Calculated properties

| crystal | symmetry | theory | net magnetization [Bohr magnetons per atom] |
|---|---|---|---|
| Ag2HgSiSe4 | I-42m | DFT-r2SCAN | 0.00 |
| Sn2IF3 | C222_1 | DFT-HSE06 | 0.00 |